Computed values

We ran DFT (PBEsol) on Sr3TeO6 (Pa-3) and found that its net moment is 0.0 μB/atom.

We ran r2SCAN meta-GGA on RbKLi2Mn4As4 (Cm) and found that its net moment is 0.0 μB/atom.

When Ca2PbF6 (P-6) is calculated with r2SCAN meta-GGA, the net moment is 0.0 μB/atom.

When Ba3SnSi3Se (Cc) is calculated with r2SCAN+rVV10, the net moment is 0.0 μB/atom.

When Ba3GeO (R-3c) is calculated with r2SCAN+rVV10, the net moment is 0.0 μB/atom.

When CrIrAu (P4/nmm) is calculated with r2SCAN meta-GGA, the net moment is 0.0 μB/atom.

When Mg2NiZn3 (R-3m) is calculated with HSE06 hybrid DFT, the net moment is 0.0 μB/atom.

We ran r2SCAN+rVV10 on K4MgCl6 (R-3c) and found that its net moment is 0.0 μB/atom.

We ran r2SCAN meta-GGA on CaGa2O4 (P21/m) and found that its net moment is 0.0 μB/atom.

We ran r2SCAN+rVV10 on BeZnSi2P4 (I-4) and found that its net moment is 0.0 μB/atom.

We ran r2SCAN meta-GGA on Sc2HfPd2Sn (I41/amd) and found that its net moment is 0.0 μB/atom.

When TlCuO2 (Cmcm) is calculated with r2SCAN+rVV10, the net moment is 0.0 μB/atom.

When NbGaSi (Cmcm) is calculated with HSE06 hybrid DFT, the net moment is 0.0 μB/atom.

We ran r2SCAN meta-GGA on Ba2Sc8Pd6CuSb8S2 (P-4m2) and found that its net moment is 0.0 μB/atom.

When Ga4SnO8 (C2/m) is calculated with HSE06 hybrid DFT, the net moment is 0.0 μB/atom.

We ran r2SCAN meta-GGA on PbLa2O4 (Fd-3m) and found that its net moment is 0.0 μB/atom.

We ran r2SCAN+rVV10 on CuPTe2 (C2/c) and found that its net moment is 0.0 μB/atom.

When LiTi2N3 (P-3m1) is calculated with r2SCAN meta-GGA, the net moment is 0.0 μB/atom.

We ran r2SCAN meta-GGA on MgScHfN3 (P3112) and found that its net moment is 0.0 μB/atom.

We ran r2SCAN meta-GGA on LiTbP4O12 (C2/c) (remark: 4f moments left out) and found that its net moment is 0.0 μB/atom.

We ran r2SCAN meta-GGA on Ac6AsS5 (P-3m1) and found that its net moment is 0.0 μB/atom.

We ran r2SCAN meta-GGA on Co2NiPt3 (Cmmm) and found that its net moment is 1.0 μB/atom.

When CuGaSi2P4 (I-42m) is calculated with HSE06+D3, the net moment is 0.0 μB/atom.

When KNa5Ra3Ba6Hg3As6S6 (P31m) is calculated with r2SCAN meta-GGA, the net moment is 0.0 μB/atom.

When Sc4GeTe4 (P21/m) is calculated with r2SCAN+rVV10, the net moment is 0.0 μB/atom.

When Rb3MgAu10 (Cmmm) is calculated with r2SCAN meta-GGA, the net moment is 0.0 μB/atom.

When Hf5Pb2C4 (P-3m1) is calculated with r2SCAN meta-GGA, the net moment is 0.0 μB/atom.

We ran HSE06+D3 on Cu3VO4 (I-42m) and found that its net moment is 0.0 μB/atom.

We ran r2SCAN meta-GGA on Li5Mo7N12 (Cmc21) and found that its net moment is 0.0 μB/atom.

When NaCaO(OH) (P21) is calculated with r2SCAN+rVV10, the net moment is 0.0 μB/atom.

We ran optB88-vdW on Bi2Te3 (P-3c1) and found that its net moment is 0.0 μB/atom.

When Li2CaMg2HfN4 (P-3m1) is calculated with r2SCAN+rVV10, the net moment is 0.0 μB/atom.